Calculated properties

Q: What does r2SCAN+rVV10 give for NH2 adsorbed on the Ir(111)(2×2)-O surface with O in fcc hollows at 1/4 ML (associative (non-dissociative) adsorption at 0.98 nm⁻²)?
A: The shortest N-Ir bond length between adsorbate and surface is 2.05 Å and the largest change in nitrogen-hydrogen bond length on adsorption is -0.011 Å.